Formula & Space group & Case & Theory & Defect formation enthalpy ΔH$_f$ [eV] \\
\hline
MnPS$_3$ & C2/m, #12 & neutral missing Mn atom (VMn), manganese-rich environment & r2SCAN+rVV10 & 3.4 \\